Computed values

PBEsol gives interstitial O at the Σ5 (210)[001] symmetric tilt grain boundary in CsCl-type NiAl (1.36 solute atoms per nm²) (remark: not checked against measurements) a segregation energy at the most favorable site relative to the corresponding bulk NiAl site, negative if segregating of -2.08 eV.